DFT results

When CH3CH(a) → CH3(a) + CH(a) at the Si-terminated Mo3Si(110) surface is calculated with harmonic transition-state theory on optB88-vdW//rev-vdW-DF2 (remark: the same calculation in rev-vdW-DF2 missed its lab check on barriers), the log10 of the forward rate constant in s⁻¹ (200 °C) is -1.0, the log10 of the forward rate constant in s⁻¹ (300 °C) is 1.4, the log10 of the forward rate constant in s⁻¹ (400 °C) is 3.1 and the log10 of the backward rate constant in s⁻¹ (300 °C, per site at unit coverages) is -0.3.
When the reaction MoO(CH3)Cl2* + H* → MoOCl2* + CH4* on Mo(110) is calculated with harmonic transition-state theory on RPBE//rev-vdW-DF2 (remark: a bond is so stretched that an adsorbate may be little more than its pieces; a lower path, on which other bonds change too, may exist; the barrier may be far too high, as the path may not begin at the reactant's lowest pose; further bonds break past the saddle), the log10 of the forward rate constant in s⁻¹ (200 °C, per site at unit coverages) is -5.0, the log10 of the forward rate constant in s⁻¹ (300 °C, per site at unit coverages) is -1.9 and the log10 of the forward rate constant in s⁻¹ (400 °C, per site at unit coverages) is 0.4.
We ran harmonic transition-state theory on optB88-vdW//rev-vdW-DF2 on the dissociation of adsorbed CH3CHNCH3 to adsorbed CH3CNCH3 and H on Sc/Si-terminated ScSi(010) (unit cell with c < a < b) (remark: the same calculation in rev-vdW-DF2 missed its lab check on barriers; the program warned about an electronic state) and found that its log10 of the forward rate constant in s⁻¹ (200 °C) is 7.5, its log10 of the forward rate constant in s⁻¹ (300 °C) is 8.5, its log10 of the forward rate constant in s⁻¹ (400 °C) is 9.2, its log10 of the backward rate constant in s⁻¹ (300 °C, per site at unit coverages) is 6.6 and its log10 of the reaction probability per collision from the gas (300 °C) is 0.0.
When the reaction Ru(C6H6)(chd)* → Ru(C6H6)* + chd* on Ru(0001) precovered with 5.0 O per nm² (1.59 nm² cell, chd: 1,3-cyclohexadiene) is calculated with harmonic transition-state theory on r2SCAN+rVV10//rev-vdW-DF2 (remark: the same calculation in rev-vdW-DF2 missed its lab check on clean surfaces' barriers; the path may rise further; only an estimate, as no saddle converged; may be too fast, as any rise to the separated fragments isn't counted), the log10 of the forward rate constant in s⁻¹ (200 °C) is 0.2, the log10 of the forward rate constant in s⁻¹ (300 °C) is 2.3 and the log10 of the forward rate constant in s⁻¹ (400 °C) is 3.7.
We ran harmonic transition-state theory on optB88-vdW//rev-vdW-DF2 on the reaction CNH2* → CNH* + H* on Si-terminated HfSi(210) (axes b < c < a) (remark: the same calculation in rev-vdW-DF2 missed its lab check on barriers) and found that its log10 of the forward rate constant in s⁻¹ (200 °C) is 2.8, its log10 of the forward rate constant in s⁻¹ (300 °C) is 4.7, its log10 of the forward rate constant in s⁻¹ (400 °C) is 6.1 and its log10 of the backward rate constant in s⁻¹ (300 °C, per site at unit coverages) is 4.8.
When the reaction of adsorbed NH3 with adsorbed I to form adsorbed NH2 and adsorbed HI on the Si-terminated (111) facet of NiSi2 is calculated with harmonic transition-state theory on r2SCAN+rVV10//rev-vdW-DF2 (remark: the same calculation in rev-vdW-DF2 missed its lab check on barriers; a lower minimum lies just before the saddle), the log10 of the forward rate constant in s⁻¹ (200 °C, per site at unit coverages) is 2.1, the log10 of the forward rate constant in s⁻¹ (300 °C, per site at unit coverages) is 4.3 and the log10 of the forward rate constant in s⁻¹ (400 °C, per site at unit coverages) is 5.8.
We ran harmonic transition-state theory on RPBE//rev-vdW-DF2 on SiBr4* dissociation to SiBr3* + Br* over the hexagonal MoSi2(10-11) surface with Si termination (remark: the surface itself rearranges; the reactant is unbound in this method, so this means little) and found that its log10 of the forward rate constant in s⁻¹ (200 °C) is 4.2, its log10 of the forward rate constant in s⁻¹ (300 °C) is 5.7 and its log10 of the forward rate constant in s⁻¹ (400 °C) is 6.8.
We ran harmonic transition-state theory on RPBE//rev-vdW-DF2 on CH3C(CH3)NH2(a) → CH3C(CH3)NH(a) + H(a) on the Rh(111) facet and found that its log10 of the forward rate constant in s⁻¹ (200 °C) is 0.2, its log10 of the forward rate constant in s⁻¹ (300 °C) is 2.4, its log10 of the forward rate constant in s⁻¹ (400 °C) is 4.0 and its log10 of the backward rate constant in s⁻¹ (300 °C, per site at unit coverages) is 1.9.
When the reaction TaH3Cp2* → TaH3(Cp)* + (Cp)* on Si-terminated TaSi2(10-12) is calculated with harmonic transition-state theory on r2SCAN+rVV10//rev-vdW-DF2 (remark: the same calculation in rev-vdW-DF2 missed its lab check on barriers; it probably has a faster way to split; DFT didn't follow the whole path), the log10 of the forward rate constant in s⁻¹ (200 °C) is 3.5, the log10 of the forward rate constant in s⁻¹ (300 °C) is 5.2, the log10 of the forward rate constant in s⁻¹ (400 °C) is 6.3 and the log10 of the reaction probability per collision from the gas (300 °C) is -0.1.
We ran harmonic transition-state theory on rev-vdW-DF2 on the dissociation of adsorbed cyclo[CH(SiI)CHCHCHCH] into adsorbed Cp and SiI on the Si-terminated TiSi(210) surface (lattice parameters b < c < a) (remark: this method missed its lab check on barriers; the saddle has no imaginary mode on a rigid slab; the saddle is mainly another motion than the bond's breaking) and found that its log10 of the forward rate constant in s⁻¹ (200 °C) is 8.7, its log10 of the forward rate constant in s⁻¹ (300 °C) is 9.2, its log10 of the forward rate constant in s⁻¹ (400 °C) is 9.6 and its log10 of the backward rate constant in s⁻¹ (300 °C, per site at unit coverages) is 7.2.
We ran harmonic transition-state theory on r2SCAN+rVV10//rev-vdW-DF2 on CH3O_ad → CH3_ad + O_ad on TiSi2(021) (C49 phase, Si termination, axes b > c > a) (remark: the same calculation in rev-vdW-DF2 missed its lab check on barriers) and found that its log10 of the forward rate constant in s⁻¹ (200 °C) is -4.5, its log10 of the forward rate constant in s⁻¹ (300 °C) is -1.5, its log10 of the forward rate constant in s⁻¹ (400 °C) is 0.7 and its log10 of the backward rate constant in s⁻¹ (300 °C, per site at unit coverages) is -12.2.
We ran harmonic transition-state theory on RPBE//rev-vdW-DF2 on the reaction CH3C(CH)OH* → CH3C(CH)O* + H* on Cu(111) and found that its log10 of the forward rate constant in s⁻¹ (200 °C) is 4.7, its log10 of the forward rate constant in s⁻¹ (300 °C) is 6.2, its log10 of the forward rate constant in s⁻¹ (400 °C) is 7.2 and its log10 of the backward rate constant in s⁻¹ (300 °C, per site at unit coverages) is 6.0.
When the reaction step Ta(NH2)Br2(ad) → Ta(HBr)(NH)Br(ad) over ε-TaN(10-11) with nitrogen termination is calculated with harmonic transition-state theory on r2SCAN+rVV10//rev-vdW-DF2 (remark: the same calculation in rev-vdW-DF2 missed its lab check on barriers; only an estimate, as no saddle converged), the log10 of the forward rate constant in s⁻¹ (200 °C) is -2.7, the log10 of the forward rate constant in s⁻¹ (300 °C) is 0.2, the log10 of the forward rate constant in s⁻¹ (400 °C) is 2.3 and the log10 of the backward rate constant in s⁻¹ (300 °C) is 13.1.
We ran harmonic transition-state theory on rev-vdW-DF2 on the reaction CHC* + O* → C2* + OH* on Ir(211) (remark: this method missed its lab check on barriers) and found that its log10 of the forward rate constant in s⁻¹ (200 °C, per site at unit coverages) is -10.3, its log10 of the forward rate constant in s⁻¹ (300 °C, per site at unit coverages) is -6.2, its log10 of the forward rate constant in s⁻¹ (400 °C, per site at unit coverages) is -3.3 and its log10 of the backward rate constant in s⁻¹ (300 °C, per site at unit coverages) is -2.2.
We ran harmonic transition-state theory on optB88-vdW//rev-vdW-DF2 on the dissociation of adsorbed CH3C(C)CH2 into adsorbed CH2C(C)CH2 and H on Mo/N-terminated β-Mo2N(001) (remark: the same calculation in rev-vdW-DF2 missed its lab check on barriers) and found that its log10 of the forward rate constant in s⁻¹ (200 °C) is 9.4, its log10 of the forward rate constant in s⁻¹ (300 °C) is 9.9, its log10 of the forward rate constant in s⁻¹ (400 °C) is 10.3 and its log10 of the backward rate constant in s⁻¹ (300 °C, per site at unit coverages) is 5.1.
When W(C2H5)F2* dissociation into WF2* and C2H5* on W(110) is calculated with harmonic transition-state theory on RPBE//rev-vdW-DF2, the log10 of the forward rate constant in s⁻¹ (200 °C) is 6.5, the log10 of the forward rate constant in s⁻¹ (300 °C) is 7.6, the log10 of the forward rate constant in s⁻¹ (400 °C) is 8.4 and the log10 of the backward rate constant in s⁻¹ (300 °C, per site at unit coverages) is 6.8.
We ran harmonic transition-state theory on r2SCAN+rVV10//rev-vdW-DF2 on the reaction NH2* → NH* + H* on Si-terminated PtSi(011) (axes b < a < c) (remark: the same calculation in rev-vdW-DF2 missed its lab check on barriers) and found that its log10 of the forward rate constant in s⁻¹ (200 °C) is -6.9, its log10 of the forward rate constant in s⁻¹ (300 °C) is -3.5 and its log10 of the forward rate constant in s⁻¹ (400 °C) is -1.1.
We ran harmonic transition-state theory on rev-vdW-DF2 on dissociation of adsorbed TaCl2 into TaCl* and Cl* on Al-terminated Al3Ta(110) (remark: this method missed its lab check on barriers) and found that its log10 of the forward rate constant in s⁻¹ (200 °C) is 5.2, its log10 of the forward rate constant in s⁻¹ (300 °C) is 6.4, its log10 of the forward rate constant in s⁻¹ (400 °C) is 7.3 and its log10 of the backward rate constant in s⁻¹ (300 °C, per site at unit coverages) is 10.3.
When the surface dissociation step Al(CH2CHCH2)Cl* + * → Al(CH2CHCH2)* + Cl* on Al/Ni-terminated NiAl(110) is calculated with harmonic transition-state theory on r2SCAN+rVV10//rev-vdW-DF2 (remark: the same calculation in rev-vdW-DF2 missed its lab check on barriers), the log10 of the forward rate constant in s⁻¹ (200 °C) is 6.4, the log10 of the forward rate constant in s⁻¹ (300 °C) is 7.6, the log10 of the forward rate constant in s⁻¹ (400 °C) is 8.4 and the log10 of the backward rate constant in s⁻¹ (300 °C, per site at unit coverages) is 11.1.
When the reaction CH3C(C)CH* → CH3C(C)C* + H* on Ni(111) is calculated with harmonic transition-state theory on optB88-vdW//rev-vdW-DF2 (remark: the same calculation in rev-vdW-DF2 missed its lab check on barriers), the log10 of the forward rate constant in s⁻¹ (200 °C) is 5.7, the log10 of the forward rate constant in s⁻¹ (300 °C) is 7.0, the log10 of the forward rate constant in s⁻¹ (400 °C) is 8.0 and the log10 of the backward rate constant in s⁻¹ (300 °C, per site at unit coverages) is 7.7.
When the elementary step cyclo[CH2CH2CH2CHCH]_ads → cyclo[CH2CH2CHCHCH]_ads + H_ads at the Al-terminated RuAl(100) surface is calculated with harmonic transition-state theory on optB88-vdW//rev-vdW-DF2 (remark: the same calculation in rev-vdW-DF2 missed its lab check on barriers), the log10 of the forward rate constant in s⁻¹ (200 °C) is 4.8, the log10 of the forward rate constant in s⁻¹ (300 °C) is 6.2, the log10 of the forward rate constant in s⁻¹ (400 °C) is 7.3, the log10 of the backward rate constant in s⁻¹ (300 °C, per site at unit coverages) is 6.7 and the log10 of the reaction probability per collision from the gas (300 °C) is -1.8.
We ran harmonic transition-state theory on r2SCAN+rVV10//rev-vdW-DF2 on the reaction CN* → C* + N* on Si-terminated ZrSi2(021) (axes c < a < b) (remark: the same calculation in rev-vdW-DF2 missed its lab check on barriers) and found that its log10 of the forward rate constant in s⁻¹ (200 °C) is -5.7, its log10 of the forward rate constant in s⁻¹ (300 °C) is -2.6, its log10 of the forward rate constant in s⁻¹ (400 °C) is -0.3 and its log10 of the backward rate constant in s⁻¹ (300 °C, per site at unit coverages) is -10.4.
We ran harmonic transition-state theory on r2SCAN+rVV10//rev-vdW-DF2 on the reaction Cu(cod)* → Cu(cyclo[CCH2CH2CHCHCH2CH2CH])* + H* on Al-terminated θ-CuAl2(001) (cod: 1,5-cyclooctadiene) (remark: the same calculation in rev-vdW-DF2 missed its lab check on barriers) and found that its log10 of the forward rate constant in s⁻¹ (200 °C) is 2.0, its log10 of the forward rate constant in s⁻¹ (300 °C) is 4.0 and its log10 of the forward rate constant in s⁻¹ (400 °C) is 5.5.
We ran harmonic transition-state theory on r2SCAN+rVV10//rev-vdW-DF2 on the surface reaction Si3H8(ads) + F(ads) → SiH3SiH2SiH2(ads) + HF(ads) on the Si-terminated (011) surface of MnP-type RhSi (lattice parameters b < a < c) (remark: the same calculation in rev-vdW-DF2 missed its lab check on barriers; only an estimate, as no saddle converged) and found that its log10 of the forward rate constant in s⁻¹ (200 °C, per site at unit coverages) is -3.3, its log10 of the forward rate constant in s⁻¹ (300 °C, per site at unit coverages) is -0.3, its log10 of the forward rate constant in s⁻¹ (400 °C, per site at unit coverages) is 1.8 and its log10 of the backward rate constant in s⁻¹ (300 °C, per site at unit coverages) is 3.5.